Computed values

Li2HfN2 (lithium hafnium nitride) (P-3m1), neutral N vacancy by r²SCAN+D4 with the RPA's correction => N vacancy formation energy with RPA correction 4.78 eV
In4AlN5 (indium aluminum nitride) (P2_1), neutral N vacancy by r²SCAN with the RPA's correction => N vacancy formation energy with RPA correction 1.11 eV
AlTi3N4 (aluminum titanium nitride) (Pm-3m), neutral N vacancy by r²SCAN with the RPA's correction => N vacancy formation energy with RPA correction 2.50 eV
CaBe2N2 (calcium beryllium nitride) (I4/mcm), neutral N vacancy by r²SCAN with the RPA's correction => N vacancy formation energy with RPA correction 4.76 eV
manganese silicon nitride (MnSiN2) (Pna2_1), neutral N vacancy by r²SCAN with the RPA's correction => N vacancy formation energy with RPA correction 4.44 eV
cubic antiperovskite Mg3AsN, neutral N vacancy by r²SCAN with the RPA's correction => N vacancy formation energy with RPA correction 4.39 eV
MgZrN2 (R-3m), neutral N vacancy by r²SCAN with the RPA's correction => N vacancy formation energy with RPA correction 3.67 eV